{"formula": "Ti2C", "sg": "No. 164", "xc": "HSE06", "electronic DOS in a window of about ±0.2 eV centered on the Fermi energy [states/eV per atom]": 0.435, "average Fermi velocity [10⁵ m/s]": 3.900}
{"formula": "Na2ZnBr4", "sg": "No. 65", "xc": "HSE06", "d_max from Br to its first coordination shell [Å]": 2.951}
{"formula": "BaSrRh2O6", "sg": "No. 156", "xc": "SevenNet-l3i5 (machine-learned potential)", "remark": "without LO-TO splitting", "top zone-centre optical mode [cm^-1]": 584}
{"formula": "FeIr2Ga3", "sg": "No. 123", "xc": "PBEsol", "enthalpy of formation [eV per atom]": -0.3}
{"formula": "Cd4SnSe5", "sg": "I-4", "xc": "MACE-MPA-0 (machine-learned potential)", "bulk elastic modulus [GPa]": 36}
{"formula": "Zr2S", "sg": "No. 194", "case": "external pressure of 10 GPa", "xc": "HSE12s", "theoretical VBM–CBM gap [eV]": 0.0}
{"formula": "VMnPt4Al2", "sg": "No. 99", "xc": "PBEsol", "net magnetization [μB/atom]": 0.0}
{"formula": "SrCuO2", "sg": "Cmcm", "case": "-3.6% uniaxial strain along [001], other dimensions held", "xc": "r2SCAN", "electronic DOS in a window of about ±0.2 eV centered on the Fermi energy [states/eV per atom]": 0.168, "strain energy Es [meV/atom]": 15.66, "uniaxial stress (tension positive) [GPa]": -9.855}